* α-tungstic oxide (space group No. 129), -1.5% biaxial strain in the (100) plane, other dimensions held: DFT (r2SCAN) strain energy E_s 7.413 meV/atom, mean biaxial stress (tension positive) -5.947 GPa
* RbCl (space group Pm-3m), +3% biaxial strain in the (111) plane: SevenNet-0+D3(BJ) (machine-learned potential) strain energy E_s 4.687 meV/atom, mean biaxial stress (tension positive) 0.798 GPa
* ordered Ba0.5Sr0.5F2 (space group No. 129), +1% biaxial strain in the (001) plane: DFT (LDA) strain energy E_s 1.418 meV/atom, mean biaxial stress (tension positive) 1.337 GPa
* BaPbZr2O6 (space group No. 25), +3% uniaxial strain along [001], other dimensions held: DFT (LDA) strain energy E_s 7.669 meV/atom
* CoPd3Cu2Sn6 (space group No. 164), -3% uniaxial strain along [0001]: CHGNet 0.3.0 (machine-learned potential) strain energy E_s 3.070 meV/atom, axial stress under uniaxial loading (tensile positive) -1.782 GPa
* PtCu3Al4 (space group No. 123), +3% biaxial strain in the (001) plane: DFT-PBEsol (remark: doubtful) strain energy E_s 8.154 meV/atom
* Sc2GaAlO6 (space group No. 8), -3% uniaxial strain along [010]: DFT-PBEsol strain energy E_s 9.228 meV/atom, axial stress under uniaxial loading (tensile positive) -9.246 GPa
* ordered W0.25Mo0.75Te2 (space group No. 44), +1% biaxial strain in the (010) plane: rev-vdW-DF2 (remark: doubtful) strain energy E_s 2.221 meV/atom